DFT results

silanol-bearing (4.9 single SiOH per nm²) α-cristobalite SiO2(101) given 2.5 HCl per nm², one impact of a neutral 25 eV Ar atom, incident along the normal, on a line that passes 1.64 Å from O 0.3 Å below the top and 1.97 Å from H at the top, slab at 0 K, at the moment of the greatest force on the projectile | PBEsol on r²SCAN geometries (remark: not checked against measurements; one trajectory, not a mean) | potential energy referenced to the undisturbed surface and a distant projectile 12.79 eV
pristine (101) facet of anatase TiO2, reaction Ti(dmae)* + Hdmae(g) → Ti(dmae)2* + H* (on O) (dmae = 2-dimethylaminoethoxide) at a top Ti atom (originally bonded to 5 O), surface unit cell of 1.55 nm² | HSE06-D3(BJ)//r²SCAN+rVV10 (remark: not checked against measurements; crowded by its periodic images) | energy change on ligand uptake -1.52 eV
OsAl [Pm-3m], Ti diffusing by the vacancy mechanism, begun from Ti on an Os site and an Os vacancy, lowest pair configuration with Ti relocated to an Al site | DFT-r2SCAN (remark: not checked against measurements; an upper bound; activation energies built on it missed their lab check) | 3D migration barrier 3.28 eV | peak energy of the highest impurity–vacancy exchange step, measured from the most strongly bound impurity–vacancy pair 1.99 eV
aqueous conversion of [Sc(H2PO4)2(H2O)4]⁺ (octahedral, singlet, ligand bound by 2 phosphoryl O, protonated at phosphoryl O ×4) to [Sc(H2PO4)2(H2O)5]⁺ (capped trigonal prismatic, singlet, ligand bound by 2 phosphoryl O, protonated at phosphoryl O ×4), balanced by liquid water; ligand, in any protonation state: phosphate | r²SCAN-D4/SMD//B3LYP-D4 with no outer waters (remark: not checked against measurements) | standard Gibbs energy change at 25 °C 3.5 kJ mol⁻¹
H:Si0.5Ge0.5(100)-2×1 with both atoms of every dimer singly H-terminated, band of the bend of GeH bonded to Ge and two Si (2 modes per cell) at the reacting site after the step Si-H* + MoO2Cl2 → Si-MoO2Cl* + HCl, 1.2 nm² supercell | rev-vdW-DF2 (remark: not checked against measurements; one random arrangement of the alloy; the product may have lower forms) | per-cell infrared absorption intensity for light polarized normal to the surface 0.4 km/mol
migration of H atoms along the symmetric Σ7 [-111] tilt grain boundary on the (321) plane in fcc Ir | DFT-PBEsol (remark: the same calculation in r2SCAN missed its lab check) | energy difference between substitutional H and the most stable state of H there 1.03 eV | relative stability of the H interstitial (energy above the lowest-energy H state there) 0.00 eV
SiH2Cl2 on the SrO-terminated, hydroxylated tetragonal SrTiO3(001) surface (3.3 nm⁻² OH bridging two Sr atoms, 3.3 nm⁻² lattice OH), molecularly adsorbed at 0.83 per nm² | RPBE-D3//r²SCAN+rVV10 (remark: not checked against measurements; partly dissociated, with a bond stretched by over 18%; the real surface's reconstruction is left out; the surface is metastable, as it has a lower form; at best metastable, as a reacted form is lower in r2SCAN+rVV10; a bond of the surface opens) | binding energy to the surface (negative if bound) -1.97 eV
C [Fd-3m], Be on C's site next to a vacancy of C, net spin 0 μB at charge 0 and 1 μB at charge -1 | DFT-HSE06 (remark: such values missed their lab check) | relaxation energy in charge state 0, from the equilibrium geometry of charge state -1 0.24 eV | Huang–Rhys S of the final charge state 0 after a vertical transition at the geometry of charge state -1 5.3 | effective mode energy in charge state 0, one-dimensional 0/-1 configuration coordinate 44 meV | relaxation energy in charge state -1, from the equilibrium geometry of charge state 0 0.18 eV | Huang–Rhys S of the final charge state -1 after a vertical transition at the geometry of charge state 0 3.5 | effective mode energy in charge state -1, one-dimensional 0/-1 configuration coordinate 51 meV